Calculated properties

Q: What does r2SCAN with HSE06 band edges give for a Cl_O center in Ti2SnO6 [No. 162] (in the growth limit that most favours this defect) (remark: further charges may be stable)?
A: The defect formation enthalpy with the Fermi energy at midgap is 0.98 eV.

Task: estimate the r2SCAN+rVV10 with HSE06 band edges result for a Mn_Pt center in 1T-platinum(IV) sulfide (in the growth limit that most favours this defect).
Answer: defect formation enthalpy with the Fermi energy at midgap 0.39 eV

Q: What does r2SCAN with HSE06 band edges give for an Al_Si center in moskvinite-(Y) (KNa2YSi6O15) (Wyckoff 16j, (x, y, z) = (0.17, 0.15, 0.47), defect E_f minimized over growth conditions)?
A: The defect formation enthalpy with the Fermi energy at midgap is 0.63 eV.

Task: estimate the r2SCAN with HSE06 band edges result for Li on Mg's site in BaMgO2 [Cmcm] (in the growth that favours it most) (remark: further charges may be stable).
Answer: defect formation enthalpy with the Fermi energy at midgap -0.54 eV

Task: estimate the r2SCAN with HSE06 band edges result for interstitial Pb in PbTi2O6 [C2/m] (in equilibrium with the phases into which the crystal would decompose) (remark: further charges may be stable).
Answer: defect formation enthalpy with the Fermi energy at midgap 0.20 eV

Task: estimate the r2SCAN with HSE06 band edges result for a Mg_In center in SrLaInO4 [No. 29] (in the growth limit that most favours this defect) (remark: further charges may be stable).
Answer: defect formation enthalpy with the Fermi energy at midgap -0.02 eV

Q: What does r2SCAN with HSE06 band edges give for F on O's site in Zn4P6ON12 [I-43m] (in equilibrium with the phases into which the crystal would decompose)?
A: The defect formation enthalpy with the Fermi energy at midgap is 0.74 eV.

Task: estimate the r2SCAN with HSE06 band edges result for a Gd_Sr center in strontium orthostannate (Sr2SnO4) [No. 64] (in the growth limit that most favours this defect).
Answer: defect formation enthalpy with the Fermi energy at midgap -0.16 eV